crystal	space group	case	functional	result
rhombohedral Sr2IrZn	R3m	-	PBEsol	lowest Γ-point phonon frequency excluding acoustic modes (imaginary reported as negative) 80.70 1/cm; ab-plane electron-phonon resistivity at 300 K 25.23 micro-ohm cm; phonon-limited electrical resistivity ρc at 300 K 24.72 micro-ohm cm; electron-phonon interaction constant lambda 0.308; electronic mean free path at T = 300 K 8.179 nm
Au3CuAg2	C2/m	+1.5% uniaxial strain along [010]	PET-MAD-S 1.6 (machine-learned potential)	lowest Γ-point phonon frequency excluding acoustic modes (imaginary reported as negative) 61.72 1/cm